Calculated properties

Ga$_{3}$P$_{2}$Sb (P3m1, no. 156) by GGA-PBEsol → lowest optical phonon at the zone centre (negative if imaginary) 49.21 cm⁻¹
M'-type TaYO$_{4}$, (001)-plane biaxial strain: +0.8% by GGA-PBE → lowest optical phonon at the zone centre (negative if imaginary) 103.1 cm⁻¹, mean electronic relative permittivity 4.602, long-wavelength refractive index (mean over directions) 2.145
tungsten oxide WO$_{3}$ (P4/nmm, no. 129), +1.5% biaxial strain in (001), no Poisson relaxation by GGA-PBEsol → lowest optical phonon at the zone centre (negative if imaginary) -230.5 cm⁻¹
magnesium tin nitride MgSnN$_{2}$ (R3m, no. 160) by r²SCAN → lowest optical phonon at the zone centre (negative if imaginary) 127.0 cm⁻¹
ordered Ca$_{0.5}$Sr$_{0.5}$O$_{2}$ (I422, no. 97) by CHGNet 0.3.0 (machine-learned potential) → lowest optical phonon at the zone centre (negative if imaginary) 104.9 cm⁻¹
HfSi$_{2}$C$_{2}$Sn (Imm2, no. 44) by PET-OMAD-S (machine-learned potential) → lowest optical phonon at the zone centre (negative if imaginary) -57.99 cm⁻¹
MgZn3O4 (Cm), +1.2% biaxial strain in the (100) plane by MACE-MPA-0 (machine-learned potential) → lowest optical phonon at the zone centre (negative if imaginary) 99.99 cm⁻¹
Al2NP (P-6m2) by MACE-MPA-0+D3(BJ) (machine-learned potential) → lowest optical phonon at the zone centre (negative if imaginary) -300.7 cm⁻¹
rhombohedral GaLaO3 (R-3c), +2.4% biaxial strain in the (0001) plane by GGA-PBE → lowest optical phonon at the zone centre (negative if imaginary) 55.69 cm⁻¹
AlBaGeH (P3m1, no. 156), uniaxial strain ∥ [0001]: -0.75% by GGA-PBEsol → lowest optical phonon at the zone centre (negative if imaginary) 108.2 cm⁻¹
intermetallic Ag$_{2}$CuSn (Pm, no. 6) by PET-MAD-S 1.6 (machine-learned potential) → lowest optical phonon at the zone centre (negative if imaginary) 34.18 cm⁻¹
In$_{2}$B$_{3}$NAs$_{4}$ (R3m, no. 160) by PET-OMAD-S (machine-learned potential) → lowest optical phonon at the zone centre (negative if imaginary) -33.15 cm⁻¹